Simulation summary

| crystal | space group | theory | bulk modulus B [GPa] | experimental value |
|---|---|---|---|---|
| tetragonal lanthanum titanium indium nitride (La$_5$TiIn$_2$N$_2$) | I4/mmm | HSE06 | 76 | - |
| Ag2InSn | Amm2 | PBEsol | 73 | - |
| Ge8SSe6Te | Cmmm | PBEsol | 65 | - |
| PoAlGaTe4 | I-4 | PET-MAD-S 1.6 (machine-learned potential) | 18 | - |
| tetragonal ordered Zr$_{0.5}$Ti$_{0.5}$NiGe$_2$ | P4mm | HSE06 | 131 | - |
| Zr₄C₂SbTe | P-6m2, No. 187 | PBEsol | 148 | - |
| rock-salt TlBr | Fm-3m | PBEsol | 21 | TlBr (Pm-3m): bulk modulus = 22.4 GPa (adiabatic) |
| cubic ScPtPdIn intermetallic | F-43m | MACE-MPA-0 (machine-learned potential) | 120 | - |
| rhombohedral ClFILu | R3m | SevenNet-l3i5+D3(BJ) (machine-learned potential) | 27 | - |
| tetragonal ordered Hf$_{0.5}$Zr$_{0.5}$Au | P4mm | HSE06 | 144 | - |
| monoclinic ordered Mg$_{0.25}$Cd$_{0.25}$Zn$_{0.5}$Te$_{0.25}$Se$_{0.75}$ | Cm | PET-OMAD-S (machine-learned potential) | 51 | - |
| AlSc2Zr | P4/mmm | PBEsol | 78 | - |
| trigonal scandium indium nitride (Sc$_5$InN$_6$) | P-3m1 | r2SCAN | 208 | - |
| rhombohedral INaPbSe | R3m | PBEsol | 28 | - |
| orthorhombic cadmium tin oxide (CdSn$_2$O$_5$) | Cmcm | PBEsol | 144 | - |
| tetragonal GaGeNaO$_4$ | I-4 | PBEsol | 47 | - |
| hexagonal calcium platinum gold phosphide (Ca$_2$PtAuP$_2$) | P-6m2 | PBEsol | 89 | - |
| orthorhombic NbMo$_2$Ir intermetallic | Ama2 | PET-OMAD-S (machine-learned potential) | 255 | - |
| orthorhombic ordered HfTa$_{0.5}$Nb$_{0.5}$Ge | Immm | PET-OMAD-S (machine-learned potential) | 147 | - |
| tetragonal BaCa$_2$La intermetallic | P4/mmm | PBEsol | 17 | - |
| hexagonal CaOTeZn | P6$_3$mc | PET-OMAD-S (machine-learned potential) | 58 | - |
| Ga2Al2P3Sb | Cmm2 | PBEsol | 75 | - |
| cubic LuAu$_5$ intermetallic | F-43m | PBEsol | 149 | - |
| orthorhombic ordered YP$_{0.75}$Sb$_{0.25}$ | Cmmm | HSE06 | 82 | - |
| monoclinic lutetium bismuth oxide (LuBiO$_4$) | P2/c | PBEsol | 142 | - |
| cubic RuPdGaAl intermetallic | F-43m | MACE-MPA-0 (machine-learned potential) | 193 | - |
| rhombohedral Ag$_3$F$_3$O$_3$W | R3 | r2SCAN | 59 | - |
| NbCoGe | P63mc | PBEsol | 190 | - |
| orthorhombic Sc$_6$Ni$_2$PdZn$_3$ intermetallic | Cmmm | PBEsol | 99 | - |
| tetragonal barium gold gallium germanide (BaAu$_2$GaGe) | I-4m2 | SevenNet-0 (machine-learned potential) | 64 | - |
| GaAlSb2 | P21/m | PET-OMAD-S (machine-learned potential) | 46 | - |
| tetragonal Na$_2$PSe$_4$Tl | I-42m | PBEsol | 23 | - |